First-principles data

amorphous InGaZnO4 of low density (5.53 g/cm³), In atom (bonded to 6 O; 3.68 Å from the defect) at an O vacancy holding two H (charge 0; as two H on metals; the missing O was bonded to 3 In and 1 Ga; nearest metals Ga at 1.9 Å, In at 2.3 Å, In at 2.4 Å, In at 2.8 Å and In at 3.6 Å) | HSE06 on r2SCAN geometries (remark: such values missed their lab check, which had only other elements; a learned potential made the glass; includes a lasting rearrangement of the glass) | ¹¹⁵In quadrupolar coupling constant C_Q -214 MHz
amorphous In<sub>2</sub>O<sub>3</sub> (a-In<sub>2</sub>O<sub>3</sub>), In atom (bonded to 6 O; 3.94 Å from the defect) at an O vacancy (charge 0; the missing O was bonded to 4 In; nearest metals In at 1.8 Å, In at 2.0 Å, In at 2.6 Å, In at 3.0 Å and In at 3.7 Å) | r2SCAN (remark: such values missed their lab check, which had only other elements; a learned potential made the glass; it may ionize in a larger cell) | ¹¹⁵In quadrupolar coupling constant C_Q -174 MHz | asymmetry parameter of the nuclear quadrupole interaction 0.45
a-InGaZnO (In:Ga:Zn = 4:2:3), In atom (bonded to 5 O; 3.61 Å from the defect) at an O vacancy (charge +2; the missing O was bonded to 1 In, 1 Ga and 1 Zn; nearest metals Zn at 2.2 Å, In at 2.2 Å, Ga at 2.3 Å, Zn at 3.3 Å and In at 3.4 Å) | HSE06 on r2SCAN geometries (remark: such values missed their lab check, which had only other elements; a learned potential made the glass) | ¹¹⁵In quadrupolar coupling constant C_Q 175 MHz
amorphous In-Ga oxide (In:Ga = 1:1), In atom (bonded to 5 O; 3.45 Å from the defect) at interstitial H (charge +1; as a hydroxyl; nearest metals In at 2.7 Å, In at 2.7 Å, In at 2.9 Å, Ga at 2.9 Å and In at 3.0 Å) | HSE06 on r2SCAN geometries (remark: such values missed their lab check, which had only other elements; a learned potential made the glass) | ¹¹⁵In quadrupolar coupling constant C_Q 231 MHz
a-InGaZnO (In:Ga:Zn = 3:2:1), In atom (bonded to 6 O at 2.12 to 2.37 Å), defect-free, melt-quenched sample 1 | LAK on r2SCAN geometries (remark: such values missed their lab check, which had only other elements; a learned potential made the glass) | ¹¹⁵In quadrupolar coupling constant C_Q 283 MHz
indium gallium oxide (amorphous, 3 In per 1 Ga), In atom (bonded to 6 O at 2.08 to 2.37 Å) (the higher in coupling of 2 such), defect-free, melt-quenched sample 3 | r2SCAN with semicore states (remark: such values missed their lab check, which had only other elements; a learned potential made the glass; the sign means little, as η is near 1) | ¹¹⁵In quadrupolar coupling constant C_Q 247 MHz
a-InGaZnO (In:Ga:Zn = 2:2:1), In atom (bonded to 6 O; 3.49 Å from the defect) at interstitial H (charge -1; as H on metal; nearest metals In at 1.9 Å, In at 2.0 Å, Ga at 2.6 Å, Ga at 3.1 Å and In at 3.1 Å) | HSE06 on r2SCAN geometries (remark: such values missed their lab check, which had only other elements; a learned potential made the glass; usually not the lowest form at this charge) | ¹¹⁵In quadrupolar coupling constant C_Q 225 MHz
a-InGaZnO (In:Ga:Zn = 2:1:1), In atom (bonded to 5 O; 3.30 Å from the defect) at an O vacancy holding two H (charge +2; as one H on metal and a hydroxyl; the missing O was bonded to 3 In and 1 Zn; nearest metals Zn at 1.8 Å, In at 2.1 Å, In at 2.4 Å, In at 2.4 Å and Ga at 3.8 Å) | HSE06 on r2SCAN geometries (remark: such values missed their lab check, which had only other elements; a learned potential made the glass) | ¹¹⁵In quadrupolar coupling constant C_Q 202 MHz
a-InGaZnO (In:Ga:Zn = 4:1:1), In atom (bonded to 5 O; 3.64 Å from the defect) at an O vacancy holding one H (charge -1; as H on metal; the missing O was bonded to 3 In and 1 Zn; nearest metals Zn at 1.6 Å, In at 2.1 Å, In at 2.2 Å, In at 3.6 Å and In at 3.7 Å) | HSE06 on r2SCAN geometries (remark: such values missed their lab check, which had only other elements; a learned potential made the glass; it may ionize in a larger cell; metals trap two of the electrons, and in HSE06 such forms are almost never as stable as charge +1; includes a lasting rearrangement of the glass; the sign means little, as η is near 1) | ¹¹⁵In quadrupolar coupling constant C_Q 217 MHz
a-InGaZnO (In:Ga:Zn = 3:1:1), In atom (with a share of the trapped electrons; neighbours O at 2.12, 2.16, 2.33 and 2.39 Å; nearest metal Ga at 2.64 Å; 2.3 Å from the defect) at an O vacancy holding one H (charge -1; as H on metal; the missing O was bonded to 2 In and 2 Zn; nearest metals Zn at 2.0 Å, In at 2.3 Å, In at 2.4 Å, Ga at 2.5 Å and Zn at 2.6 Å) | HSE06 on r2SCAN geometries (remark: such values missed their lab check, which had only other elements; a learned potential made the glass; it may ionize in a larger cell; metals trap two of the electrons, and in HSE06 such forms are almost never as stable as charge +1; the sign means little, as η is near 1) | ¹¹⁵In quadrupolar coupling constant C_Q 306 MHz | asymmetry parameter of the nuclear quadrupole interaction 0.94
a-InGaZnO (In:Ga:Zn = 2:1:2), In atom (bonded to 6 O at 2.12 to 2.26 Å), defect-free, melt-quenched sample 3 | r2SCAN with semicore states (remark: such values missed their lab check, which had only other elements; a learned potential made the glass) | ¹¹⁵In quadrupolar coupling constant C_Q -100 MHz
amorphous In-Ga-Zn oxide (In:Ga:Zn = 5:1:3), In atom (bonded to 5 O; 3.58 Å from the defect) at interstitial H (charge -1; as H on metal; nearest metals In at 2.0 Å, In at 2.0 Å, Zn at 2.4 Å, Zn at 2.8 Å and In at 3.6 Å) | HSE06 on r2SCAN geometries (remark: such values missed their lab check, which had only other elements; a learned potential made the glass; usually not the lowest form at this charge) | ¹¹⁵In quadrupolar coupling constant C_Q 241 MHz
indium zinc oxide (amorphous, 5 In per 1 Zn), In atom (bonded to 4 O; to 5 O without the defect; 3.55 Å from the defect) at interstitial H (charge -1; as a hydroxyl; nearest metals Zn at 2.4 Å, Zn at 2.5 Å, In at 2.7 Å, In at 2.7 Å and In at 3.5 Å) | r2SCAN (remark: such values missed their lab check, which had only other elements; a learned potential made the glass; it may ionize in a larger cell; metals trap two of the electrons, and in HSE06 such forms are almost never as stable as charge +1; includes a lasting rearrangement of the glass) | ¹¹⁵In quadrupolar coupling constant C_Q -311 MHz | asymmetry parameter of the nuclear quadrupole interaction 0.34
a-InGaZnO (In:Ga:Zn = 2:1:3), In atom (bonded to 5 O; 3.75 Å from the defect) at an O vacancy holding one H (charge -1; as H on metal; the missing O was bonded to 1 In, 2 Ga and 1 Zn; nearest metals Ga at 1.3 Å, In at 1.7 Å, Zn at 2.7 Å, Ga at 3.1 Å and Zn at 3.3 Å) | r2SCAN (remark: such values missed their lab check, which had only other elements; a learned potential made the glass; metals trap two of the electrons, and in HSE06 such forms are almost never as stable as charge +1) | ¹¹⁵In quadrupolar coupling constant C_Q -168 MHz | asymmetry parameter of the nuclear quadrupole interaction 0.83
indium zinc oxide (amorphous, 1 In per 2 Zn), In atom (bonded to 5 O; 3.83 Å from the defect) at an O vacancy holding one H (charge -1; as H on metal; the missing O was bonded to 1 In and 2 Zn; nearest metals Zn at 1.8 Å, Zn at 2.0 Å, In at 2.2 Å, In at 3.2 Å and Zn at 3.3 Å) | LAK on r2SCAN geometries (remark: such values missed their lab check, which had only other elements; a learned potential made the glass; it may ionize in a larger cell; metals trap two of the electrons, and in HSE06 such forms are almost never as stable as charge +1) | ¹¹⁵In quadrupolar coupling constant C_Q 180 MHz